Simulation summary

CdSe2Zn in P-4m2
functional: PET-MAD-S 1.6 (machine-learned potential)
C44: 29.21 GPa
ν_VRH: 0.325
polycrystalline P-wave velocity: 3.895 km s⁻¹
polycrystalline shear wave velocity: 1.983 km s⁻¹
θ_D from the mean sound velocity: 224.4 K

Ga2SeTe in R3m, at p = 2 GPa
functional: PBE+D3(BJ)
a-axis lattice constant: 3.887 Å
lattice parameter c: 23.52 Å
ρ: 5.601 g/cm³
average nearest-neighbour interatomic distance: 2.489 Å
minimum distance from Ga to its nearest neighbors: 2.416 Å
d_max from Ga to its first coordination shell: 2.614 Å

O2Ti in P3_221, +2.4% biaxial strain parallel to (0001), zero out-of-plane strain
functional: DFT (PBE)
avg. in-plane stress (+ = tension): 3.715 GPa

zinc blende MgSe
functional: DFT (r2SCAN)
average volume per atom: 26.2 Å³/atom

AlO4Ta in I-4m2
functional: r2SCAN+rVV10
calculated minimum direct band gap: 2.994 eV

Cu2In in P6/mmm
functional: MACE-MPA-0 (machine-learned potential)
average volume per atom: 15.4 Å³/atom

Mg7PbSe6Te2 in Amm2
functional: DFT (PBEsol)
electron effective mass m*: 0.55 m0

F6Li2Mn in P4_2/mnm
functional: r2SCAN+rVV10
remark: doubtful
electron effective mass m*: 3.51 m0

H8InLi3N4 in I-4
functional: DFT (PBEsol)
ρ: 2.055 g/cm³
average nearest-neighbour interatomic distance: 1.332 Å
a-axis lattice constant: 4.998 Å
lattice parameter c: 12.92 Å
average distance from the In site to its 14 nearest neighbors: 2.873 Å

Re2SSe2Te in P3m1
functional: PBE+D3(BJ)
ρ: 9.694 g/cm³
average nearest-neighbour interatomic distance: 2.504 Å
a-axis lattice constant: 3.274 Å
average distance from the Re site to its 6 nearest neighbors: 2.542 Å

CGe2Si in P-4m2, under biaxial strain of -1% in the (001) plane
functional: DFT (r2SCAN)
D(E) averaged from about 0.2 eV below to about 0.2 eV above E_F: 0.053 states/eV per atom

Cu2O in Pn-3m
functional: DFT (PBEsol)
lowest zone-centre optic mode frequency (negative when imaginary): 66.76 cm^-1

BaPbTi2O6 in Fm-3m
functional: DFT (PBEsol)
m_h* (harmonic average over directions): 0.861 m0

ZrNbN2 in Imma, +0.5% uniaxial strain along [100]
functional: DFT (r2SCAN)
calculated energy gap: 0.00 eV

La2FeCoSi2 in P-4m2, -2.25% biaxial strain in the (001) plane, other dimensions held
functional: DFT (PBEsol)
remark: doubtful: the average over energy may be far from the value at the Fermi level itself, and can even change the other way
D(E) averaged from about 0.2 eV below to about 0.2 eV above E_F: 0.461 states/eV per atom

CuFeRe2 in Pmm2, uniaxially strained by -3.6% along [001], zero transverse strain
functional: DFT (PBE)
D(E) averaged from about 0.2 eV below to about 0.2 eV above E_F: 0.757 states/eV per atom
⟨v_F⟩: 3.789 10⁵ m/s
spin polarisation near the Fermi level: -5.23 %
largest single-site spin moment (m_max): 1.510 μB
E_strain: 26.11 meV atom⁻¹
uniaxial normal stress (compression negative): -18.06 GPa